First-principles data

- TaMo3S4Se4, Te-for-S substitution (Te_S) (site 2 of 4) in a sheet, site fraction 1/12: r2SCAN (remark: doubtful) E_vac − EF 5.49 eV
- tetragonal KBrF4 (I4/mcm), neutral F vacancy (V_F), 24 atoms per supercell: SCAN0 (remark: doubtful) theoretical largest energy gap near the Fermi level 3.976 eV
- TaVWSi6 (Fmm2), (010) surface, 11.9 Å film: r2SCAN+D3(BJ)-ATM E_vac − EF 4.34 eV
- ScGaAl (Pnma), (100) surface, 9.9 Å film: r2SCAN γ_surf 1.64 J/m²
- rhombohedral Pd3Au2In2Sn (R3m), Pt-for-Pd substitution (Pt_Pd) (next to 4 Au, 4 In and 3 Pd), Pt doping level: 16.7%: PBEsol density of electronic states g(E) within roughly 0.4 eV on either side of the Fermi level 0.360 states/eV per atom
- Ge3C, (11-20) film, about 7 Å thick ({110} on the underlying cubic axes): PBEsol cell length a 6.282 Å, b-axis length 12.24 Å, mean NN distance 2.077 Å, vertical height h between the lowest and highest atoms 6.856 Å
- Li3VF6 (C2/c), neutral F vacancy (site 1 of 9), 60-atom cell, from the pure elements: r2SCAN defect formation enthalpy ΔHf 5.37 eV
- (1 0 0)-oriented orthorhombic K2MgH3F surface (Immm), 9.9 Å thick layer: HSE06 γ_surf 0.35 J/m²
- CuPdBiSe3 (P212121), (010) surface, 7.9 Å film: r2SCAN theoretical direct band gap 0.311 eV
- monoclinic ordered Ba0.5Sr0.25Ca0.25O (P2/m), neutral Ba vacancy (V_Ba) (site 1 of 2), 32-atom supercell, elemental reference states: SCAN+rVV10 (remark: doubtful: it includes the strain energy of another functional's geometry) defect formation enthalpy ΔHf 6.71 eV
- Hf3Ta2NbN6 (P3m1), O substituting for N (site 4 of 6), 1 in 24: HSEsol density of electronic states g(E) within roughly 0.4 eV on either side of the Fermi level 0.229 states/eV per atom
- (0 0 1)-oriented cubic PdAsS surface (P213), 11.8 Å thick layer: r2SCAN IP 5.16 eV
- tetragonal TaMnPt2 (P4/mmm), neutral Pt on the Mn site (Pt_Mn), 32 atoms per supercell: r2SCAN+rVV10 density of electronic states g(E) within roughly 0.4 eV on either side of the Fermi level 0.410 states/eV per atom, spin polarization ratio near the Fermi energy -43.02 %, total magnetization of the cell 12.88 μB, maximum spin magnetic moment on a single atom 3.140 μB
- tetragonal AuAg15In4 (P4/mmm), Si-for-In substitution (Si_In) (site 2 of 2), site fraction 1/8: PBEsol (remark: doubtful) substitution energy 0.86 eV
- trigonal ordered Ta1.75Nb0.25C (P3m1), neutral Ta vacancy (V_Ta) (site 7 of 7), 48-atom supercell, elemental reference states: PET-OMat-S (machine-learned potential) defect formation enthalpy ΔHf 4.40 eV
- orthorhombic TiV2C2 (Immm): r2SCAN density of electronic states g(E) within roughly 0.4 eV on either side of the Fermi level 0.417 states/eV per atom